Relaxed structures from a DFT study of these cases:
- a 2-atom Sb cluster on monolayer 1T-HfS2
- a single Sb adatom on monolayer 1T-HfS2
- a 3-atom Sb cluster on monolayer 1T-HfS2
- a 4-atom Sb cluster on monolayer 1T-HfS2
- a 5-atom Sb cluster on monolayer 1T-HfS2
- a 6-atom Sb cluster on monolayer 1T-HfS2

They can include metastable forms and reference structures, such as a clean host or a free molecule. Learned potentials proposed many of the starting structures, and made any amorphous part.

A slab (Hf16S32Sb, net moment 2.9 μB), relaxed in r2SCAN+rVV10:
49
Lattice="14.534 0 0 7.267 12.5868 0 0 0 21.4" pbc="T T F"
S 3.584 2.069 1.963
S 7.278 2.099 1.981
S 10.953 2.077 1.965
S 14.538 2.092 2.027
S 9.088 5.247 1.982
S 12.728 5.236 2.01
S 16.349 5.237 2.016
S 5.457 5.254 1.98
S 7.274 8.447 1.964
S 10.899 8.405 2.01
S 14.539 8.394 2.009
S 18.175 8.404 2.009
S 9.081 11.544 2.027
S 12.71 11.54 2.016
S 16.366 11.539 2.009
S 19.997 11.545 2.027
Hf 5.373 3.102 3.318
Hf 9.162 3.1 3.342
Hf 7.266 6.384 3.342
Hf 10.9 6.293 3.424
Hf 14.532 6.299 3.448
Hf 18.166 6.298 3.43
Hf 12.722 9.436 3.447
Hf 14.538 12.583 3.43
Hf 12.73 3.144 3.465
Hf 16.331 3.148 3.466
Hf 16.353 9.44 3.453
Hf 9.088 9.452 3.464
Hf 19.973 9.454 3.466
Hf 10.893 12.569 3.467
Hf 18.173 12.57 3.466
Hf 21.796 12.584 3.475
S 7.264 4.194 4.805
S 1.82 1.051 4.903
S 5.45 1.084 4.859
S 9.072 1.073 4.865
S 12.706 1.05 4.909
S 3.663 4.178 4.859
S 10.869 4.186 4.865
S 14.531 4.2 4.908
S 5.465 7.32 4.864
S 9.06 7.32 4.865
S 12.704 7.335 4.882
S 16.355 7.334 4.886
S 7.262 10.478 4.909
S 10.902 10.484 4.908
S 14.529 10.497 4.886
S 18.158 10.484 4.913
Sb 7.122 4.121 7.247

A slab (Hf16S32Sb, net moment 1 μB), relaxed in r2SCAN+rVV10:
49
Lattice="14.534 0 0 7.267 12.5868 0 0 0 21.4" pbc="T T F"
S 18.168 8.398 1.945
S 19.982 11.549 1.949
S 3.633 2.105 1.992
S 7.23 2.108 1.955
S 10.899 2.147 2.006
S 14.57 2.109 1.957
S 5.458 5.241 1.984
S 16.339 5.242 1.987
S 7.279 8.388 1.962
S 14.526 8.39 1.962
S 9.094 11.524 1.973
S 12.707 11.526 1.975
S 16.352 11.549 1.952
S 10.904 8.265 2.147
S 9.193 5.312 2.159
S 12.615 5.313 2.158
Hf 10.901 0.004 3.41
Hf 8.988 3.127 3.353
Hf 12.808 3.127 3.353
Hf 1.838 3.154 3.446
Hf 5.428 3.153 3.445
Hf 7.261 6.303 3.417
Hf 14.537 6.306 3.422
Hf 18.166 6.319 3.388
Hf 5.455 9.447 3.386
Hf 9.101 9.426 3.417
Hf 12.703 9.429 3.419
Hf 16.348 9.445 3.386
Hf 7.274 12.554 3.401
Hf 10.899 12.579 3.423
Hf 14.528 12.555 3.406
Hf 10.901 6.29 3.9
S 1.81 1.042 4.849
S 9.063 1.033 4.827
S 12.74 1.031 4.824
S 5.425 7.364 4.84
S 16.379 7.365 4.844
S 7.244 10.503 4.843
S 14.559 10.504 4.847
S 18.169 10.496 4.827
S 5.453 1.043 4.851
S 3.634 4.221 4.866
S 7.26 4.184 4.878
S 14.539 4.185 4.874
S 10.902 10.507 4.872
S 10.902 3.91 4.961
S 8.899 7.449 4.97
S 12.892 7.446 4.974
Sb 10.875 5.493 6.804

A slab (Hf16S32Sb, net moment 1 μB), relaxed in PBEsol:
49
Lattice="14.3895 0 0 7.1948 12.4617 0 0 0 21.1873" pbc="T T F"
S 7.153 2.084 1.922
S 14.431 2.085 1.922
S 5.4 5.187 1.944
S 16.184 5.186 1.944
S 7.208 8.31 1.914
S 14.377 8.309 1.914
S 17.987 8.318 1.91
S 9.001 11.414 1.941
S 12.583 11.414 1.941
S 16.19 11.436 1.921
S 19.784 11.436 1.921
S 3.597 2.081 1.961
S 10.793 2.127 1.972
S 9.09 5.256 2.075
S 12.495 5.256 2.075
S 10.792 8.195 2.066
Hf 8.902 3.099 3.319
Hf 12.681 3.099 3.32
Hf 10.792 0.002 3.391
Hf 1.818 3.122 3.42
Hf 5.376 3.122 3.421
Hf 7.19 6.239 3.374
Hf 14.394 6.239 3.374
Hf 17.987 6.256 3.357
Hf 5.405 9.349 3.359
Hf 9.01 9.331 3.385
Hf 12.574 9.332 3.385
Hf 16.179 9.348 3.358
Hf 7.202 12.431 3.383
Hf 14.382 12.431 3.382
Hf 10.792 12.452 3.4
Hf 10.793 6.239 3.762
S 1.794 1.032 4.836
S 5.401 1.032 4.836
S 8.975 1.032 4.809
S 12.609 1.032 4.81
S 7.197 4.149 4.85
S 3.597 4.184 4.847
S 5.377 7.287 4.818
S 16.207 7.287 4.818
S 7.177 10.39 4.83
S 14.407 10.39 4.829
S 17.987 10.386 4.808
S 10.792 3.906 4.936
S 14.388 4.149 4.851
S 8.826 7.354 4.938
S 12.758 7.355 4.937
S 10.792 10.394 4.855
Sb 10.785 5.591 6.68

A slab (Hf16S32Sb, net moment 1 μB), relaxed in rev-vdW-DF2:
49
Lattice="14.5171 0 0 7.2586 12.5722 0 0 0 21.3752" pbc="T T F"
S 7.215 2.102 1.94
S 14.56 2.102 1.94
S 7.27 8.382 1.943
S 14.506 8.381 1.943
S 18.146 8.39 1.933
S 16.332 11.536 1.942
S 19.96 11.535 1.941
S 3.63 2.101 1.983
S 10.888 2.141 1.988
S 5.45 5.234 1.97
S 16.325 5.234 1.97
S 9.083 11.516 1.962
S 12.693 11.515 1.963
S 9.177 5.306 2.125
S 12.6 5.306 2.124
S 10.889 8.262 2.112
Hf 8.978 3.123 3.339
Hf 12.796 3.124 3.34
Hf 10.888 0.003 3.413
Hf 5.423 3.15 3.449
Hf 1.835 3.15 3.447
Hf 7.254 6.296 3.408
Hf 14.52 6.295 3.409
Hf 18.146 6.312 3.386
Hf 5.451 9.434 3.387
Hf 9.091 9.415 3.412
Hf 12.685 9.416 3.413
Hf 16.325 9.432 3.385
Hf 7.266 12.54 3.407
Hf 14.511 12.54 3.408
Hf 10.888 12.563 3.428
Hf 10.888 6.289 3.863
S 9.054 1.038 4.838
S 12.722 1.038 4.838
S 18.146 10.481 4.839
S 1.81 1.042 4.866
S 5.449 1.042 4.866
S 3.629 4.218 4.879
S 7.261 4.181 4.883
S 14.516 4.181 4.883
S 5.422 7.353 4.852
S 16.354 7.353 4.852
S 7.239 10.487 4.859
S 10.888 10.49 4.887
S 14.537 10.486 4.86
S 10.888 3.922 4.958
S 8.897 7.433 4.978
S 12.876 7.43 4.978
Sb 10.876 5.535 6.801

A slab (Hf16S32Sb2), relaxed in r2SCAN+rVV10:
50
Lattice="14.534 0 0 7.267 12.5868 0 0 0 21.4" pbc="T T F"
S 3.635 2.099 2.007
S 7.26 2.098 1.996
S 10.901 2.098 1.987
S 14.544 2.101 1.993
S 5.448 5.245 2.009
S 16.355 5.246 2.009
S 9.081 5.252 1.996
S 12.723 5.252 1.992
S 7.267 8.392 2.006
S 10.902 8.392 2.003
S 14.536 8.392 2.006
S 18.168 8.389 2.009
S 9.085 11.539 2.001
S 12.718 11.537 2.003
S 16.35 11.532 1.993
S 19.987 11.53 1.996
Hf 3.634 0 3.442
Hf 10.898 0.001 3.426
Hf 14.532 0.002 3.428
Hf 1.815 3.147 3.442
Hf 5.449 3.146 3.444
Hf 9.083 3.148 3.415
Hf 12.716 3.147 3.422
Hf 3.634 6.294 3.45
Hf 7.266 6.293 3.442
Hf 10.903 6.292 3.434
Hf 14.533 6.293 3.442
Hf 5.45 9.441 3.443
Hf 9.083 9.441 3.441
Hf 12.717 9.44 3.441
Hf 16.35 9.44 3.442
Hf 14.538 12.585 3.434
S 1.813 1.046 4.875
S 5.452 1.046 4.876
S 9.087 1.049 4.863
S 12.713 1.052 4.861
S 3.632 4.193 4.882
S 7.274 4.191 4.874
S 10.901 4.189 4.861
S 14.525 4.191 4.875
S 5.452 7.343 4.882
S 9.085 7.341 4.874
S 12.715 7.34 4.877
S 16.346 7.344 4.881
S 7.267 10.492 4.876
S 10.9 10.488 4.879
S 14.533 10.491 4.877
S 18.166 10.498 4.876
Sb 9.977 2.634 8.031
Sb 12.148 1.44 8.269

A slab (Hf16S32Sb2), relaxed in r2SCAN+rVV10:
50
Lattice="14.534 0 0 7.267 12.5868 0 0 0 21.4" pbc="T T F"
S 3.632 2.097 2.004
S 7.262 2.091 2
S 10.904 2.09 1.995
S 14.535 2.097 2.002
S 5.442 5.245 1.994
S 9.08 5.244 1.986
S 12.726 5.243 1.99
S 16.35 5.244 2.005
S 7.257 8.397 1.992
S 10.908 8.399 1.991
S 14.535 8.393 2.009
S 18.164 8.393 2.008
S 9.084 11.542 1.998
S 12.717 11.539 2.009
S 16.349 11.537 2.011
S 19.983 11.538 2.006
Hf 0.001 -0.001 3.44
Hf 3.633 -0.001 3.443
Hf 7.266 0 3.448
Hf 10.901 -0.001 3.444
Hf 1.817 3.147 3.44
Hf 9.087 3.143 3.417
Hf 12.716 3.148 3.436
Hf 5.451 3.151 3.439
Hf 3.636 6.293 3.44
Hf 7.268 6.291 3.428
Hf 10.902 6.289 3.41
Hf 14.534 6.294 3.442
Hf 5.453 9.438 3.44
Hf 9.081 9.436 3.425
Hf 12.716 9.439 3.445
Hf 16.351 9.44 3.449
S 1.816 1.049 4.879
S 5.45 1.053 4.88
S 9.086 1.061 4.877
S 12.719 1.052 4.877
S 3.636 4.197 4.879
S 7.273 4.202 4.865
S 10.898 4.201 4.859
S 14.532 4.195 4.877
S 5.459 7.338 4.876
S 9.085 7.341 4.855
S 12.707 7.335 4.874
S 16.351 7.339 4.881
S 7.272 10.486 4.875
S 10.895 10.485 4.875
S 14.533 10.489 4.885
S 18.171 10.49 4.882
Sb 8.874 4.286 8.135
Sb 9.231 6.746 8.222

A slab (Hf16S32Sb2), relaxed in r2SCAN+rVV10:
50
Lattice="14.534 0 0 7.267 12.5868 0 0 0 21.4" pbc="T T F"
S 3.632 2.098 2.006
S 7.258 2.093 1.993
S 10.907 2.09 1.991
S 14.536 2.097 2.002
S 5.446 5.244 2.002
S 9.077 5.248 1.982
S 12.727 5.243 1.991
S 16.353 5.244 2.006
S 7.265 8.395 2.002
S 10.901 8.401 1.993
S 14.536 8.392 2.005
S 18.168 8.391 2.008
S 9.083 11.539 2.005
S 12.716 11.538 2.004
S 16.35 11.536 2.005
S 19.985 11.536 2.006
Hf -0.001 0.001 3.442
Hf 3.634 0 3.442
Hf 7.268 0 3.441
Hf 10.9 0 3.441
Hf 1.815 3.147 3.444
Hf 5.45 3.147 3.441
Hf 9.085 3.145 3.409
Hf 12.715 3.148 3.436
Hf 3.634 6.293 3.444
Hf 7.268 6.293 3.432
Hf 10.902 6.294 3.41
Hf 14.534 6.294 3.44
Hf 5.451 9.44 3.444
Hf 9.083 9.439 3.44
Hf 12.717 9.44 3.44
Hf 16.351 9.44 3.444
S 1.817 1.049 4.88
S 5.452 1.05 4.879
S 9.084 1.059 4.869
S 12.716 1.053 4.877
S 3.635 4.195 4.88
S 7.277 4.194 4.867
S 10.891 4.201 4.851
S 14.529 4.196 4.877
S 5.456 7.339 4.878
S 9.09 7.335 4.867
S 12.709 7.337 4.87
S 16.349 7.341 4.88
S 7.269 10.489 4.879
S 10.901 10.487 4.878
S 14.533 10.49 4.879
S 18.168 10.491 4.88
Sb 9.398 4.902 8.05
Sb 10.885 3.463 9.42

A slab (Hf16S32Sb2), relaxed in r2SCAN+rVV10:
50
Lattice="14.534 0 0 7.267 12.5868 0 0 0 21.4" pbc="T T F"
S 3.64 2.087 1.987
S 7.269 2.093 2
S 10.898 2.095 2.002
S 14.525 2.09 1.988
S 5.456 5.245 1.992
S 9.085 5.244 2.003
S 12.713 5.245 2
S 16.345 5.252 1.983
S 7.267 8.394 2.004
S 10.901 8.392 2.008
S 14.533 8.396 2.006
S 18.165 8.399 1.998
S 9.083 11.537 2.006
S 12.719 11.536 2.009
S 16.349 11.536 2.01
S 19.983 11.538 2.006
Hf 0.001 0.001 3.442
Hf 3.633 0.001 3.442
Hf 7.267 0.001 3.446
Hf 10.9 0 3.443
Hf 1.817 3.147 3.4
Hf 5.449 3.148 3.431
Hf 9.083 3.146 3.439
Hf 12.718 3.147 3.435
Hf 3.635 6.292 3.421
Hf 7.267 6.294 3.436
Hf 10.9 6.293 3.442
Hf 14.534 6.292 3.434
Hf 5.449 9.44 3.441
Hf 9.084 9.44 3.444
Hf 12.718 9.44 3.446
Hf 16.351 9.438 3.448
S 1.818 1.065 4.87
S 5.448 1.056 4.877
S 9.085 1.051 4.881
S 12.72 1.053 4.877
S 3.625 4.195 4.85
S 7.264 4.195 4.873
S 10.903 4.194 4.876
S 14.544 4.191 4.861
S 5.446 7.338 4.87
S 9.082 7.341 4.878
S 12.721 7.338 4.878
S 16.356 7.332 4.875
S 7.266 10.491 4.879
S 10.9 10.492 4.881
S 14.535 10.489 4.883
S 18.17 10.488 4.881
Sb 16.88 4.317 8.095
Sb 4.369 4.609 9.505

A slab (Hf16S32Sb2), relaxed in PBEsol:
50
Lattice="14.3895 0 0 7.1948 12.4617 0 0 0 21.1873" pbc="T T F"
S 10.791 2.078 1.923
S 14.414 2.078 1.945
S 12.591 5.212 1.934
S 16.17 11.413 1.933
S 19.797 11.402 1.944
S 3.603 2.072 1.971
S 7.175 2.063 1.957
S 5.399 5.191 1.974
S 8.996 5.216 1.956
S 16.193 5.194 1.963
S 7.203 8.305 1.971
S 10.795 8.305 1.976
S 14.383 8.311 1.963
S 17.988 8.302 1.962
S 8.996 11.422 1.963
S 12.596 11.422 1.976
Hf 8.98 3.124 3.334
Hf 10.784 0.001 3.354
Hf 14.382 0.004 3.4
Hf 5.39 3.115 3.42
Hf 12.586 3.122 3.354
Hf 16.182 3.114 3.405
Hf 7.192 6.237 3.42
Hf 10.801 6.229 3.425
Hf 14.388 6.228 3.398
Hf 17.985 6.232 3.415
Hf 12.59 9.347 3.416
Hf 16.19 9.349 3.397
Hf 8.993 9.351 3.42
Hf 19.784 9.353 3.403
Hf 10.788 12.46 3.42
Hf 14.396 12.455 3.425
S 9.026 1.046 4.835
S 12.573 1.048 4.828
S 7.219 4.14 4.847
S 10.8 4.123 4.835
S 14.37 4.146 4.841
S 17.984 10.405 4.84
S 1.789 1.039 4.857
S 5.398 1.038 4.864
S 3.593 4.153 4.86
S 5.394 7.274 4.859
S 8.995 7.268 4.864
S 12.598 7.263 4.862
S 16.183 7.273 4.85
S 7.189 10.392 4.856
S 10.793 10.384 4.868
S 14.399 10.382 4.862
Sb 9.931 2.548 7.493
Sb 12.128 1.302 7.694

A slab (Hf16S32Sb2), relaxed in rev-vdW-DF2:
50
Lattice="14.5171 0 0 7.2586 12.5722 0 0 0 21.3752" pbc="T T F"
S 3.629 2.093 1.994
S 7.245 2.091 1.978
S 10.887 2.096 1.958
S 14.535 2.096 1.971
S 5.44 5.239 1.997
S 16.337 5.24 1.994
S 9.07 5.252 1.977
S 12.707 5.252 1.969
S 7.261 8.383 1.994
S 10.889 8.382 1.991
S 14.514 8.384 1.991
S 18.146 8.377 1.994
S 9.075 11.524 1.986
S 12.702 11.521 1.991
S 16.324 11.513 1.969
S 19.968 11.509 1.972
Hf 3.628 -0.001 3.443
Hf 10.885 0.002 3.405
Hf 14.512 0.003 3.424
Hf 5.442 3.142 3.443
Hf 9.07 3.145 3.394
Hf 12.7 3.144 3.402
Hf 16.329 3.142 3.44
Hf 3.629 6.287 3.45
Hf 7.257 6.288 3.442
Hf 10.892 6.283 3.435
Hf 14.516 6.285 3.436
Hf 9.073 9.431 3.443
Hf 12.702 9.429 3.444
Hf 16.331 9.431 3.437
Hf 19.96 9.432 3.439
Hf 14.523 12.569 3.434
S 1.808 1.045 4.888
S 5.449 1.045 4.89
S 9.087 1.051 4.866
S 12.694 1.054 4.86
S 3.628 4.188 4.894
S 7.273 4.183 4.881
S 10.892 4.175 4.864
S 14.502 4.184 4.882
S 5.448 7.337 4.895
S 9.076 7.332 4.888
S 12.702 7.329 4.891
S 16.327 7.337 4.892
S 7.257 10.484 4.888
S 10.888 10.477 4.896
S 14.52 10.48 4.891
S 18.145 10.494 4.882
Sb 9.998 2.585 7.913
Sb 12.197 1.363 8.101

A slab (Hf16S32Sb2), relaxed in PBEsol:
50
Lattice="14.3895 0 0 7.1948 12.4617 0 0 0 21.1873" pbc="T T F"
S 7.18 2.069 1.944
S 8.984 5.199 1.93
S 10.792 8.322 1.944
S 3.597 2.079 1.967
S 10.808 2.068 1.951
S 14.388 2.079 1.966
S 5.391 5.19 1.96
S 12.605 5.184 1.951
S 16.189 5.19 1.965
S 7.194 8.313 1.959
S 14.391 8.308 1.96
S 17.988 8.307 1.963
S 8.992 11.424 1.965
S 12.59 11.425 1.961
S 16.189 11.422 1.961
S 19.787 11.424 1.965
Hf 0 0.001 3.411
Hf 3.597 0 3.409
Hf 7.196 0 3.407
Hf 10.79 0 3.408
Hf 1.798 3.115 3.413
Hf 5.399 3.117 3.412
Hf 8.992 3.113 3.357
Hf 12.59 3.116 3.417
Hf 3.598 6.23 3.409
Hf 7.196 6.23 3.396
Hf 10.793 6.232 3.362
Hf 14.388 6.232 3.406
Hf 5.397 9.346 3.409
Hf 8.994 9.343 3.41
Hf 12.591 9.346 3.403
Hf 16.189 9.345 3.407
S 8.992 1.056 4.84
S 7.216 4.152 4.842
S 10.768 4.166 4.83
S 9.004 7.255 4.84
S 12.577 7.263 4.84
S 1.799 1.038 4.858
S 5.399 1.038 4.854
S 12.589 1.04 4.858
S 3.6 4.154 4.857
S 14.387 4.156 4.858
S 5.402 7.266 4.851
S 16.187 7.269 4.854
S 7.196 10.382 4.855
S 10.793 10.382 4.853
S 14.388 10.384 4.851
S 17.986 10.385 4.854
Sb 9.541 4.726 7.712
Sb 10.805 3.385 9.394

A slab (Hf16S32Sb2), relaxed in rev-vdW-DF2:
50
Lattice="14.5171 0 0 7.2586 12.5722 0 0 0 21.3752" pbc="T T F"
S 3.627 2.095 1.991
S 7.249 2.088 1.975
S 10.897 2.086 1.973
S 14.519 2.096 1.986
S 5.436 5.238 1.984
S 9.065 5.243 1.959
S 12.717 5.237 1.973
S 16.333 5.238 1.993
S 7.255 8.387 1.983
S 10.891 8.393 1.973
S 14.519 8.382 1.991
S 18.146 8.381 1.993
S 9.075 11.526 1.987
S 12.703 11.525 1.991
S 16.331 11.521 1.99
S 19.961 11.523 1.989
Hf 0 0.001 3.435
Hf 3.63 0 3.44
Hf 7.26 0.001 3.44
Hf 10.886 0 3.438
Hf 5.445 3.143 3.437
Hf 9.075 3.142 3.399
Hf 12.7 3.145 3.433
Hf 16.33 3.143 3.442
Hf 3.629 6.286 3.442
Hf 7.259 6.286 3.423
Hf 10.889 6.285 3.399
Hf 14.516 6.286 3.44
Hf 5.445 9.429 3.441
Hf 9.073 9.427 3.433
Hf 12.702 9.428 3.438
Hf 16.332 9.429 3.443
S 1.813 1.046 4.89
S 5.445 1.05 4.889
S 12.703 1.05 4.884
S 9.075 1.063 4.879
S 3.632 4.189 4.89
S 7.272 4.19 4.873
S 10.875 4.199 4.858
S 14.511 4.19 4.889
S 5.452 7.33 4.887
S 9.08 7.324 4.871
S 12.689 7.327 4.879
S 16.33 7.332 4.892
S 7.262 10.476 4.887
S 10.886 10.474 4.887
S 14.515 10.478 4.89
S 18.147 10.479 4.891
Sb 9.4 4.945 8.002
Sb 10.895 3.492 9.39

A slab (Hf16S32Sb3), relaxed in r2SCAN+rVV10:
51
Lattice="14.534 0 0 7.267 12.5868 0 0 0 21.4" pbc="T T F"
S 5.48 5.226 1.948
S 16.34 5.238 1.94
S 18.166 8.423 1.947
S 3.641 2.087 2.001
S 7.292 2.088 2.01
S 10.895 2.095 2.044
S 14.503 2.085 1.995
S 9.097 5.229 2.015
S 12.688 5.223 1.993
S 7.278 8.396 2.006
S 10.9 8.387 2.018
S 14.529 8.403 1.999
S 9.08 11.54 2.018
S 12.725 11.543 2.023
S 16.354 11.568 2.007
S 19.977 11.558 2.014
Hf 3.656 6.302 3.308
Hf 5.482 3.129 3.407
Hf 16.321 3.132 3.375
Hf 7.28 6.286 3.42
Hf 14.503 6.273 3.369
Hf 16.352 9.48 3.4
Hf 19.984 9.454 3.416
Hf 7.265 0 3.478
Hf 10.902 0.005 3.484
Hf 9.088 3.146 3.485
Hf 12.708 3.141 3.475
Hf 10.894 6.296 3.466
Hf 9.085 9.441 3.453
Hf 12.715 9.44 3.451
Hf 7.267 12.58 3.465
Hf 10.899 12.585 3.451
S 3.622 4.228 4.819
S 5.421 7.327 4.838
S 16.372 7.318 4.815
S 9.081 1.047 4.924
S 12.725 1.049 4.918
S 1.818 1.078 4.879
S 5.442 1.069 4.897
S 7.244 4.206 4.888
S 10.905 4.202 4.919
S 14.558 4.211 4.861
S 9.07 7.338 4.895
S 12.745 7.328 4.878
S 7.255 10.479 4.893
S 10.902 10.489 4.893
S 14.55 10.471 4.894
S 18.163 10.463 4.885
Sb 3.383 4.592 7.64
Sb 16.526 6.985 7.598
Sb 4.702 6.956 7.94

A slab (Hf16S32Sb3), relaxed in r2SCAN+rVV10:
51
Lattice="14.534 0 0 7.267 12.5868 0 0 0 21.4" pbc="T T F"
S 10.901 2.122 1.936
S 16.323 11.523 1.947
S 20.011 11.523 1.938
S 3.634 2.09 2.024
S 7.255 2.1 2.004
S 14.549 2.104 1.997
S 5.455 5.246 2.023
S 16.346 5.247 2.021
S 9.089 5.276 2
S 12.714 5.277 2.001
S 7.293 8.383 2.007
S 10.902 8.394 2.045
S 14.51 8.384 2.011
S 18.165 8.378 2.005
S 9.11 11.52 2.007
S 12.695 11.521 2.01
Hf 18.166 12.577 3.305
Hf 9.088 3.176 3.387
Hf 12.714 3.173 3.387
Hf 5.471 9.431 3.4
Hf 16.328 9.426 3.406
Hf 7.29 12.57 3.394
Hf 14.504 12.57 3.4
Hf 3.628 0.003 3.476
Hf 5.448 3.149 3.457
Hf 16.349 3.146 3.451
Hf 3.635 6.29 3.457
Hf 7.265 6.294 3.471
Hf 10.9 6.3 3.477
Hf 14.535 6.289 3.469
Hf 9.087 9.436 3.481
Hf 12.709 9.434 3.487
S 9.117 1.038 4.819
S 12.691 1.038 4.819
S 18.171 10.525 4.825
S 1.79 1.042 4.894
S 5.473 1.043 4.893
S 3.634 4.196 4.895
S 7.291 4.18 4.888
S 10.904 4.168 4.87
S 14.512 4.179 4.889
S 9.081 7.339 4.92
S 12.721 7.338 4.923
S 5.448 7.366 4.892
S 16.355 7.364 4.892
S 7.245 10.507 4.876
S 10.899 10.493 4.925
S 14.556 10.503 4.881
Sb 9.511 0.864 7.673
Sb 12.259 0.868 7.689
Sb 18.158 11.092 7.776

A slab (Hf16S32Sb3), relaxed in r2SCAN+rVV10:
51
Lattice="14.534 0 0 7.267 12.5868 0 0 0 21.4" pbc="T T F"
S 3.646 2.095 2.011
S 7.269 2.108 2.03
S 10.892 2.146 1.982
S 14.527 2.102 2.004
S 5.489 5.227 2
S 9.083 5.245 2.041
S 12.671 5.228 1.982
S 16.361 5.249 1.983
S 7.302 8.366 2
S 10.893 8.384 2.03
S 14.5 8.388 1.952
S 18.163 8.394 2.009
S 9.092 11.529 2.01
S 12.714 11.54 2.02
S 19.985 11.528 1.982
S 16.337 11.569 1.952
Hf 16.278 9.482 3.309
Hf 10.906 0.064 3.353
Hf 1.82 3.144 3.429
Hf 3.692 6.257 3.387
Hf 14.481 6.256 3.352
Hf 5.51 9.407 3.386
Hf 7.27 12.585 3.427
Hf 3.631 0.002 3.454
Hf 7.258 0.012 3.458
Hf 5.453 3.133 3.472
Hf 12.72 3.144 3.463
Hf 9.078 3.151 3.484
Hf 7.287 6.281 3.494
Hf 10.893 6.295 3.485
Hf 9.096 9.445 3.471
Hf 12.701 9.442 3.459
S 16.34 7.366 4.82
S 18.141 10.487 4.82
S 5.454 1.041 4.911
S 9.113 1.021 4.878
S 12.7 1.027 4.871
S 1.806 1.056 4.88
S 3.623 4.215 4.877
S 7.265 4.188 4.928
S 10.912 4.189 4.911
S 14.543 4.222 4.871
S 9.089 7.347 4.927
S 12.756 7.331 4.877
S 5.431 7.354 4.876
S 7.245 10.489 4.877
S 10.908 10.49 4.911
S 14.564 10.472 4.869
Sb 15.991 6.967 7.296
Sb 18.325 10.981 7.297
Sb 17.199 8.95 8.598

A slab (Hf16S32Sb3), relaxed in PBEsol:
51
Lattice="14.3895 0 0 7.1948 12.4617 0 0 0 21.1873" pbc="T T F"
S 5.423 5.176 1.901
S 16.17 5.182 1.898
S 17.986 8.338 1.901
S 3.602 2.067 1.963
S 7.223 2.068 1.964
S 10.791 2.077 2.003
S 14.358 2.067 1.956
S 9.011 5.174 1.965
S 12.566 5.17 1.956
S 7.206 8.313 1.963
S 10.792 8.302 1.974
S 14.383 8.316 1.963
S 8.989 11.425 1.973
S 12.599 11.427 1.977
S 19.778 11.449 1.963
S 16.195 11.453 1.963
Hf 3.61 6.236 3.275
Hf 14.36 6.21 3.35
Hf 7.192 -0.001 3.441
Hf 5.428 3.099 3.367
Hf 12.583 3.111 3.45
Hf 16.157 3.101 3.35
Hf 7.215 6.218 3.373
Hf 10.788 6.235 3.433
Hf 8.996 9.348 3.417
Hf 12.588 9.348 3.417
Hf 16.191 9.384 3.364
Hf 19.784 9.37 3.37
Hf 7.196 12.457 3.432
Hf 10.791 12.458 3.417
Hf 10.794 0.008 3.45
Hf 9.001 3.113 3.45
S 3.591 4.189 4.799
S 14.412 4.167 4.846
S 16.217 7.247 4.799
S 5.365 7.253 4.804
S 8.989 1.036 4.897
S 12.598 1.035 4.896
S 1.801 1.063 4.858
S 5.39 1.06 4.868
S 7.173 4.165 4.857
S 10.793 4.162 4.896
S 8.974 7.263 4.867
S 12.614 7.259 4.858
S 7.179 10.371 4.865
S 10.792 10.385 4.868
S 14.407 10.368 4.867
S 17.986 10.361 4.855
Sb 3.532 4.617 7.583
Sb 16.542 6.999 7.563
Sb 4.886 6.989 7.685

A slab (Hf16S32Sb3), relaxed in rev-vdW-DF2:
51
Lattice="14.5171 0 0 7.2586 12.5722 0 0 0 21.3752" pbc="T T F"
S 5.47 5.223 1.923
S 16.314 5.228 1.919
S 18.146 8.41 1.922
S 3.633 2.081 1.985
S 7.287 2.085 1.992
S 10.886 2.095 2.033
S 14.486 2.084 1.986
S 9.094 5.219 1.992
S 12.676 5.217 1.985
S 7.272 8.388 1.986
S 10.887 8.376 2.005
S 14.507 8.391 1.984
S 9.069 11.527 2.005
S 12.71 11.529 2.007
S 16.337 11.556 1.99
S 19.955 11.553 1.991
Hf 3.639 6.289 3.305
Hf 5.472 3.129 3.393
Hf 16.304 3.131 3.378
Hf 7.278 6.273 3.397
Hf 14.491 6.267 3.377
Hf 16.334 9.462 3.389
Hf 19.959 9.452 3.393
Hf 10.889 0.006 3.482
Hf 9.079 3.141 3.483
Hf 12.696 3.139 3.481
Hf 10.885 6.29 3.468
Hf 9.075 9.43 3.451
Hf 12.7 9.43 3.451
Hf 7.261 12.568 3.467
Hf 10.887 12.57 3.451
Hf 14.514 12.571 3.475
S 3.625 4.223 4.826
S 5.416 7.319 4.831
S 16.357 7.315 4.824
S 9.069 1.045 4.935
S 12.709 1.045 4.933
S 1.817 1.075 4.895
S 5.438 1.072 4.904
S 7.234 4.204 4.89
S 10.889 4.197 4.933
S 14.543 4.206 4.879
S 9.051 7.325 4.902
S 12.729 7.322 4.895
S 18.145 10.448 4.887
S 7.239 10.462 4.901
S 10.888 10.477 4.905
S 14.537 10.459 4.902
Sb 3.575 4.674 7.716
Sb 16.704 7.069 7.693
Sb 4.944 7.064 7.787

A slab (Hf16S32Sb3), relaxed in PBEsol:
51
Lattice="14.3895 0 0 7.1948 12.4617 0 0 0 21.1873" pbc="T T F"
S 10.783 2.141 1.943
S 12.531 5.168 1.943
S 16.203 5.195 1.933
S 14.346 8.302 1.894
S 19.79 11.41 1.933
S 16.171 11.464 1.894
S 3.614 2.074 1.969
S 7.2 2.094 1.993
S 14.378 2.084 1.963
S 5.444 5.172 1.963
S 8.993 5.193 2.009
S 7.236 8.276 1.963
S 10.78 8.294 1.993
S 17.985 8.309 1.964
S 9.004 11.41 1.969
S 12.586 11.426 1.976
Hf 10.798 0.066 3.303
Hf 14.335 6.192 3.301
Hf 16.11 9.391 3.251
Hf 3.595 0.002 3.42
Hf 7.186 0.014 3.422
Hf 1.803 3.113 3.391
Hf 5.399 3.102 3.445
Hf 12.595 3.113 3.44
Hf 3.658 6.192 3.352
Hf 5.459 9.313 3.351
Hf 12.574 9.347 3.422
Hf 9.006 9.351 3.445
Hf 7.198 12.459 3.39
Hf 8.989 3.12 3.465
Hf 7.217 6.217 3.473
Hf 10.786 6.232 3.465
S 12.569 1.007 4.846
S 14.405 4.189 4.846
S 16.167 7.303 4.776
S 14.424 10.365 4.834
S 17.948 10.386 4.777
S 1.786 1.046 4.853
S 5.4 1.028 4.888
S 9.03 0.998 4.853
S 7.191 4.144 4.915
S 10.806 4.146 4.9
S 3.582 4.176 4.855
S 5.371 7.284 4.852
S 9 7.278 4.915
S 12.644 7.258 4.853
S 7.168 10.387 4.855
S 10.804 10.386 4.888
Sb 15.79 6.907 7.226
Sb 18.109 10.906 7.227
Sb 17.005 8.874 8.557
